Computed values

1. hydrogen-terminated silicon (111) with one Si-H bond per top-layer atom, etch step (*Si)GeHCl2 + H2O(g) → *SiH + GeHCl2(OH)(g) (H2O breaking the last Ge-Si back bond), 1.15 nm² surface cell: r2SCAN+rVV10 interatomic distance between the newly bonded Si and H atoms in the product 1.50 Å
2. F-terminated Si<sub>0.5</sub>Ge<sub>0.5</sub>(100)-(2×1) surface with one F per dimer atom, etch step (*Ge)(*GeF)(*Si)SiF + H(g) → (*Ge)(*Si)SiHF + *GeF• (H• breaking the Si-Ge dimer bond, from the Si side), initial Si site coordination: 1 F at 1.59 Å + 1 Si at 2.36 Å + 2 Ge at 2.39/2.47 Å, A<sub>cell</sub> = 1.22 nm²: r2SCAN+rVV10 (remark: one random arrangement of the alloy) new silicon–hydrogen bond length in the product 1.48 Å